Task: estimate the rev-vdW-DF2 result for the transition state for diffusion of O into the ferromagnetic Co(0001) surface (θ_O = 2.1 atoms/nm², between the lowest surface minimum and the lowest subsurface minimum at depth ≤ 2.15 Å).
Answer: lower frequency of the two O modes orthogonal to the reaction coordinate in a rigid host 588 cm-1 and larger of the two oxygen normal-mode frequencies transverse to the reaction path with the host immobilized 590 cm-1

Task: estimate the rev-vdW-DF2 result for atomic O on the stepped Ru(10-15) surface (O at 1.0 at./nm², strongest binding site).
Answer: lowest of the three O normal-mode frequencies in a rigid host 174 cm-1, wavenumber ν̃ of the second highest of three localised oxygen vibrations in a static lattice 411 cm-1 and highest of three vibrational eigenfrequencies with only the O atom free to move 559 cm-1

Q: What does rev-vdW-DF2 give for an interstitial O atom beneath the Ir(111) surface (1.7 O atoms/nm², lowest-energy site within 2.15 Å below the surface)?
A: The lowest of the three O normal-mode frequencies in a rigid host is 400 cm-1, the wavenumber ν̃ of the second highest of three localised oxygen vibrations in a static lattice is 614 cm-1 and the highest of three vibrational eigenfrequencies with only the O atom free to move is 615 cm-1.

Q: What does r²SCAN give for an added oxygen atom in amorphous MoN (most stable position in a single cell, molybdenum neighbors at 1.96, 2.01 and 2.31 Å) (remark: a most stable site has a host atom moved to another place, and a lower one may have been missed; a learned potential made the glass)?
A: The lowest of the three normal-mode frequencies of oxygen in a rigid host is 233 cm-1, the frozen-host O vibrational frequency ν2 (second of three in ascending order) is 461 cm-1 and the vibration frequency of the stiffest of the three oxygen modes in a static host is 546 cm-1.

Task: estimate the rev-vdW-DF2 result for the transition state for diffusion of O into the Al/Sc-terminated Al3Sc(111) surface (the most weakly bound atom of an adsorbed layer of 4.6 O atoms/nm² (4 per cell), with the others left on the surface, between its most stable site on the surface and that up to 2.15 Å deep).
Answer: lower frequency of the two O modes orthogonal to the reaction coordinate in a rigid host 448 cm-1 and larger of the two oxygen normal-mode frequencies transverse to the reaction path with the host immobilized 714 cm-1

Q: What does rev-vdW-DF2 give for O absorbed interstitially just beneath the IrAl(110) surface with Al/Ir termination (5.9 O/nm² adlayer (3 per cell), weakest-bound atom placed in its most stable position at most 2.15 Å beneath the surface, all others adsorbed) (remark: metastable, as a structure with another adatom moved lies lower)?
A: The lowest of the three O normal-mode frequencies in a rigid host is 305 cm-1, the wavenumber ν̃ of the second highest of three localised oxygen vibrations in a static lattice is 404 cm-1 and the highest of three vibrational eigenfrequencies with only the O atom free to move is 577 cm-1.

Task: estimate the r²SCAN result for an extra O atom in amorphous Ta36Si14N50 (in one cell, at the most stable site, with nearby atoms Si 1.66, Ta 1.99, Ta 2.14 Å away) (remark: a learned potential made the glass).
Answer: lowest of the three normal-mode frequencies of oxygen in a rigid host 402 cm-1, frozen-host O vibrational frequency ν2 (second of three in ascending order) 496 cm-1 and vibration frequency of the stiffest of the three oxygen modes in a static host 820 cm-1

Task: estimate the r²SCAN result for an extra O atom in amorphous TaC (in one cell, at the highest saddle of the easiest endless path, with nearby atoms Ta 1.96, Ta 1.99, Ta 2.05 Å away) (remark: a learned potential made the glass; no mode is imaginary here, as the unstable one also moves the host).
Answer: lowest of the three normal-mode frequencies of oxygen in a rigid host 144 cm-1, frozen-host O vibrational frequency ν2 (second of three in ascending order) 644 cm-1 and vibration frequency of the stiffest of the three oxygen modes in a static host 670 cm-1

Task: estimate the r²SCAN result for an extra O atom in amorphous W4N (in one cell, at the highest saddle of the easiest endless path, with nearby atoms W 2.00, W 2.00, W 2.10, W 2.11 Å away) (remark: a learned potential made the glass; no mode is imaginary here, as the unstable one also moves the host).
Answer: lowest of the three normal-mode frequencies of oxygen in a rigid host 341 cm-1, frozen-host O vibrational frequency ν2 (second of three in ascending order) 422 cm-1 and vibration frequency of the stiffest of the three oxygen modes in a static host 669 cm-1

Task: estimate the rev-vdW-DF2 result for the transition state for diffusion of O into the Al-terminated θ-CuAl2(001) surface (the most weakly bound atom of an adsorbed layer of 9.6 O atoms/nm² (7 per cell), with the others left on the surface, between its most stable site up to 2.15 Å deep and that 2.15 to 5 Å deep) (remark: the layer reconstructs the surface, and other reconstructions may be lower; a whole plane shifted sideways, so it may depend on the slab's size).
Answer: lower frequency of the two O modes orthogonal to the reaction coordinate in a rigid host 380 cm-1 and larger of the two oxygen normal-mode frequencies transverse to the reaction path with the host immobilized 523 cm-1

Task: estimate the r²SCAN result for an added oxygen atom in amorphous Ru₃₇Ta₃₇N₂₆ (in one cell, at the most stable site, with nearby atoms Ta 1.98, Ta 2.03, Ta 2.03, Ru 2.13 Å away) (remark: a learned potential made the glass).
Answer: lowest of the three normal-mode frequencies of oxygen in a rigid host 374 cm-1, frozen-host O vibrational frequency ν2 (second of three in ascending order) 547 cm-1 and vibration frequency of the stiffest of the three oxygen modes in a static host 679 cm-1

Q: What does rev-vdW-DF2 give for subsurface interstitial O under the Rh(111) surface (1.8 O atoms/nm², most stable site 2.15 to 4.3 Å deep)?
A: The lowest of the three O normal-mode frequencies in a rigid host is 583 cm-1, the wavenumber ν̃ of the second highest of three localised oxygen vibrations in a static lattice is 584 cm-1 and the highest of three vibrational eigenfrequencies with only the O atom free to move is 649 cm-1.